DFT results

With r2SCAN+rVV10, we obtain for FrCdAs [P4/nmm, #129] a net spin moment of 0.00 μB per atom.

With r²SCAN, we obtain for La3BN [Pnma, #62] an average volume per atom of 23.0 Å³/atom.

Calculations on AgCuMgSiTe3Se [P1] with HSE yield a computed energy band gap of 1.83 eV.

Calculations on Sr2SF2 [P-3m1] with r2SCAN+rVV10 yield a formation energy of -3.54 eV per atom.

With r²SCAN, we obtain for TlV3O9 [C2/c, #15] a crystal density of 3.69 g/cm^3, an E_compound − E_competing phases of 10 meV atom⁻¹ and an atomisation energy per atom of 5.36 eV per atom.

With r²SCAN, we obtain for HfZr2GeO8 [I-42m, #121] an average volume per atom of 10.9 Å³/atom.

Calculations on PtGe2O6 [P42/mnm] with r²SCAN yield a computed energy band gap of 1.99 eV.

Calculations on LiNiScWO6 [R3, #146] with HSE yield a max. atomic moment of 1.69 μ_B, a μ_0M_s of 0.00 T and a FM stabilisation energy against the most favourable competing order of -4 meV per magnetic atom.

With r²SCAN, we obtain for PbTaSbO6 [P312, #149] a crystal density of 7.60 g/cm^3, an E_compound − E_competing phases of 50 meV atom⁻¹ and an atomisation energy per atom of 5.45 eV per atom.

With r2SCAN+U+rVV10, we obtain for the (110) surface of ordered W0.5Mo0.5O3 [P-1, #2] a γ_surf of 0.67 J m-2.

With r²SCAN, we obtain for YbIr2Ge2 [P4/nmm] a net spin moment of 0.00 μB per atom.

With HSE, we obtain for Y4Si2O7N2 [P21/c] a computed lowest direct bandgap of 5.03 eV.

With HSE, we obtain for Sb2SiO5 [C2/c] a computed energy band gap of 4.61 eV.

Calculations on In3GaO6 [Ia-3] with a fit to the RPA's screening (on r2SCAN's bands) yield an inverse screening length μ of 1.41 Å⁻¹.

Calculations on Ba2ScSbO3 [P4/nmm, #129] with r2SCAN+rVV10 yield a formation energy of -2.80 eV per atom.

With r²SCAN, we obtain for interstitial H in BaCaU2Pt4 [P2/c] an Eb of one added H atom of 0.51 eV, a relaxation volume of one H interstitial of 5.8 Å3 and a change in total magnetic moment of the cell on adding one H atom of 0.03 μ_B.